{"formula": "amorphous InGaZnO4 with a low mass density of 4.75 g cm⁻³", "case": "O atom (bonded to 2 In and 1 Ga; 2.84 Å from the defect) at interstitial H (charge -1; as H on metal; nearest metals In at 1.9 Å, In at 2.1 Å, In at 2.8 Å, In at 2.8 Å and Zn at 2.9 Å)", "xc": "LAK on r2SCAN geometries", "remark": "such values missed their lab check; a learned potential made the glass; the structure isn't a minimum in HSE06; usually not the lowest form at this charge", "quadrupole coupling C_Q of ¹⁷O [MHz]": 3.87}